PBEsol run on (101)-oriented alpha-cristobalite SiO2 with 4.9 Q3 Si-OH surface sites per nm², band of the torsion of OH bonded to Si (one mode per cell) at the reacting site before the step O-Hf(OMe)3* + H2S → O-Hf(OMe)2(SH)* + MeOH (earlier: Hf(OMe)4 monomer binds at O-H and loses OMe as MeOH), A_cell = 1.6 nm² (remark: such values missed their lab check in r2SCAN+rVV10) finished: harmonic wavenumber = 766 cm-1